We ran HSE06 hybrid DFT on AgAlCdTe₃ [I4̄2d, No. 122] and found that its theoretical min. direct gap is 1.74 eV and its theoretical band gap with SOC is 1.52 eV. When F₂Sr₂Te [I4/mmm, No. 139] is calculated with HSE06 hybrid DFT, the theoretical min. direct gap is 3.47 eV. We ran HSE06 hybrid DFT on AgInS₅Zn₃ [C222₁, No. 20] and found that its theoretical min. direct gap is 2.27 eV and its theoretical band gap with SOC is 2.27 eV. When BaS4O13 [C2/c] is calculated with PBE0, the theoretical min. direct gap is 7.92 eV, the ρ_calc is 2.84 g/cc and the ΔE vs. competing phases is -27 meV per atom.